PBE predicts that a Cl dopant on an O site (4-fold site) in monoclinic zirconia (1 in 16) has an average distance from the dopant site to its 4 nearest neighbors of 2.595 angstrom and a ΔV/V (per-atom volumes) of 4.163 %.
PBEsol predicts that a Ga dopant on a Si site in ordered Sn0.25Si0.75C in P-43m (1 in 12) (remark: doubtful) has an average distance from the dopant site to its 4 nearest neighbors of 2.044 angstrom.
PBE gives a Se dopant on an As site (next to 3 B and 1 Ga) in InGaBAs3 in P3m1 (1 in 12) an average distance from the dopant site to its 4 nearest neighbors of 2.808 angstrom and a ΔV/V (per-atom volumes) of 5.863 %.
PBEsol gives a Pb dopant on an Ag site in LaAgZnAs2 in P3m1 (1 in 6) an average distance from the dopant site to its 4 nearest neighbors of 2.867 angstrom and a ΔV/V (per-atom volumes) of 2.864 %.
PBEsol gives a Ga dopant on a Si site (site 2 of 3) in ordered Sn0.4Si0.6C in R3m (1 in 9) (remark: doubtful) an average distance from the dopant site to its 4 nearest neighbors of 2.085 angstrom.
r²SCAN predicts that a B dopant on a Zn site in ordered Mg0.25Cd0.5Zn0.25S in P3m1 (1 in 4) has an average distance from the dopant site to its 4 nearest neighbors of 1.971 angstrom and a ΔV/V (per-atom volumes) of 1.628 %.
PBEsol gives Ge substituting for C (site 1 of 2) in SiCO4 in P1 (1 in 4) an average distance from the dopant site to its 4 nearest neighbors of 1.753 angstrom and a ΔV/V (per-atom volumes) of 5.675 %.
PBEsol predicts that a Ga dopant on a Sn site in ordered Sn0.125Ge0.125Si0.75 in P-42m (1 in 4) (remark: doubtful) has an average distance from the dopant site to its 4 nearest neighbors of 2.370 angstrom.